Simulation summary

HSE gives orthorhombic Ag3PtF8 in C222, orthorhombic a theoretical minimum direct band gap of 0.21 eV.
r²SCAN gives KSi2N3 in Cmc21 a bulk modulus K of 200 GPa.
r²SCAN predicts that rhombohedral Sc3Ge2 in R-3, rhombohedral has a cell volume per atom of 20.9 Å3/atom.
r²SCAN gives triclinic InGa3Sn in P-1, triclinic (remark: metallic, and in good metals electrons carry most of the heat) a ratio of bulk modulus to shear modulus of 4.44, a longitudinal wave speed c_L of 2.83 km/s, a shear-wave speed c_s of 1.18 km/s, a mean sound speed of 1.33 km/s, a θ_D of 141 K and a glass limit of κ_lat of 0.37 W/(m K).
r²SCAN+rVV10 shifted to the HSE06 gap gives triclinic C11H11IN4O in P-1, triclinic a n (λ = 589 nm, E at 39° to b) of 1.63, a n(589 nm) at 34° from the a axis of 2.04 and a RI at 589 nm (46° from the c axis) of 2.18.
r²SCAN predicts that tetragonal Rh2PdPt in P4mm, tetragonal has a resistivity × MFP, worst axis of 6.61 ×10⁻¹⁶ Ω m².
r²SCAN predicts that trigonal Ti2Co4Al3 in P-3m1, trigonal has an interband ε_2 at 3 eV of 22 and an interband ε_2 at 5 eV of 8.5.
r²SCAN+rVV10 predicts that monoclinic PbTiO3 in P21/m, monoclinic has a bulk modulus K of 61 GPa. In experiments on PbTiO3 (tetragonal perovskite, P4mm), the bulk modulus is 82.4 GPa (Birch-Murnaghan fit, K0' assumed 4.0, X-ray diffraction compression).
r²SCAN gives tetragonal Rh2HfAl in P4/mmm, tetragonal a ΔH_f of -1.01 eV atom⁻¹.
r²SCAN+U predicts that monoclinic Sr2V3O9 in P21/c, monoclinic has a C46 of 1.5 GPa.
r²SCAN predicts that BaMg4Ag2Au in R-3m has a mean atoms-in-molecules (AIM) basin volume for Ba of 34.3 Å3, a mean atoms-in-molecules (AIM) basin volume for Mg of 10.5 Å3, a mean atoms-in-molecules (AIM) basin volume for Ag of 40.7 Å3 and a mean atoms-in-molecules (AIM) basin volume for Au of 38.3 Å3.
r²SCAN+rVV10 predicts that monoclinic Cs2InAlSe4 in C2, monoclinic has an energy above the convex hull of 36 meV/atom, a cohesive energy of 3.58 eV atom⁻¹ and a density ρ of 4.30 g/cc.
r²SCAN predicts that monoclinic LaMg3Pd2 in C2/m, monoclinic has a Mg–Pd nearest-neighbor distance of 2.67 Å and a La–Pd nearest-neighbor distance of 3.08 Å.
r²SCAN gives tetragonal CrPd14In in P4/mmm, tetragonal a free-carrier plasma frequency of 4.34 eV, a root-mean-square Fermi velocity of 2.93 ×10⁵ m/s, a resistivity–mean free path product (ρλ) of 9.27 ×10⁻¹⁶ Ω m², a smallest principal plasma frequency of 3.98 eV, a ħω_p (max) of 4.51 eV and a resistivity × MFP along the best axis of 8.71 ×10⁻¹⁶ Ω m².
r²SCAN predicts that cubic GdRuGa3 in Pm-3m, cubic has a color coordinate L* of 78, an a* coordinate in CIELAB color space of -4, a b* (CIELAB color) of 4 and a C*_ab of 5.
r²SCAN+U predicts that orthorhombic FrVO(PO4) in P212121, orthorhombic has a theoretical E_gap of 2.67 eV.